crystal  symmetry  case  functional  remark  result
monoclinic CuAl  C2/m  random distribution of copper vacancies, Cu-site fraction 6%, overall site fraction 3.0/100  PBEsol  -  RMS atomic displacement from lattice sites 0.07 Å; largest principal strain against the perfect crystal at equal volume (in any cell, uncertain by up to 2 points) 0.6 %
tetragonal titanium aluminide  P4/mmm  random distribution of titanium vacancies, Ti-site fraction 12%, overall site fraction 5.9/100  PBEsol  a cell changed shape, which a film might not allow  RMS atomic displacement from lattice sites 0.07 Å; largest principal strain against the perfect crystal at equal volume (in any cell, uncertain by up to 2 points) 3.3 %
hexagonal niobium disilicide  P6₂22  random distribution of niobium vacancies, Nb-site fraction 10%, overall site fraction 3.2/100  PBEsol  -  RMS atomic displacement from lattice sites 0.07 Å; largest principal strain against the perfect crystal at equal volume (in any cell, uncertain by up to 2 points) 0.4 %
tetragonal zirconium trialuminide  I4/mmm  randomly distributed substitutional Al on Zr sites, Strukturbericht D023, 2.9 defects/100 lattice sites = 12% of Zr sites  PBEsol  -  RMS atomic displacement from lattice sites 0.06 Å; largest principal strain against the perfect crystal at equal volume (in any cell, uncertain by up to 2 points) 0.6 %
VSi2  P6222  randomly placed V atoms on Si sites, 5.8 per 100 lattice sites, or 9% of the Si sites  PBEsol  -  RMS atomic displacement from lattice sites 0.06 Å; largest principal strain against the perfect crystal at equal volume (in any cell, uncertain by up to 2 points) 0.8 %
tetragonal tungsten disilicide  I4/mmm  randomly located nitrogen interstitial defects (N_i), defect-to-lattice-site ratio 12.2:100  PBEsol  a cell changed shape, which a film might not allow  RMS atomic displacement from lattice sites 0.23 Å; largest principal strain against the perfect crystal at equal volume (in any cell, uncertain by up to 2 points) 3.2 %; mean number of silicon neighbours around an interstitial 2.4; mean number of tungsten neighbours around an interstitial 1.8
orthorhombic nickel monosilicide  Pnma  randomly distributed substitutional P on Si sites, Si-site fraction 6%, overall site fraction 3.1/100  PBEsol  -  RMS atomic displacement from lattice sites 0.03 Å; largest principal strain against the perfect crystal at equal volume (in any cell, uncertain by up to 2 points) 1.9 %
tetragonal dimolybdenum nitride  I4₁/amd  random distribution of molybdenum vacancies, Mo-site fraction 5%, overall site fraction 3.1/100  PBEsol  the perfect host distorts too; even the perfect host changes shape in PBEsol, so it may not keep this structure  RMS atomic displacement from lattice sites 0.09 Å; largest principal strain against the perfect crystal at equal volume (in any cell, uncertain by up to 2 points) 1.7 %